InScO₃ (R3c) by DFT-r2SCAN => volume per atom 12.2 Å3/atom